DFT results

Compound; Case; Theory; Remark; log K value for the reaction at 25 °C
aqueous equilibrium [AsO2(HO2)2]⁻ + H2O2 + H2O ⇌ [As(HO2)3(OH)3]⁻; ligand, in any protonation state: peroxide; r2SCAN-D4/SMD//B3LYP-D4 with 12 explicit outer waters; not checked against measurements, and ωB97M-V/SMD's mean absolute error on binding constants is 1.8 log units; 0.4
Zr(C₂H₃O₂)(OH)₃(H₂O)₂ + C₂H₄O₂ = Zr(C₂H₃O₂)₂(OH)₂(H₂O) + 2 H₂O (aqueous); ligand, in any protonation state: acetate; r2SCAN-D4/SMD//B3LYP-D4 with no outer waters; not checked against measurements, and ωB97M-V/SMD's mean absolute error on binding constants is 8.1 log units; 3.4